Calculated properties

| Crystal | Space group | System | Theory | DOS near E_F (about ±0.2 eV) [states/eV per atom] |
|---|---|---|---|---|
| LaAuZnGa2 | I-4m2 | - | vdW-DF3-opt1 | 0.360 |
| CoNi2Zn3 | P4/mmm | - | LAK | 0.427 |
| η-Ti3N2 | - | at p = 15 GPa | HSE06 | 0.240 |
| K2LaRuO6 | Fm-3m | - | r2SCAN | 0.483 |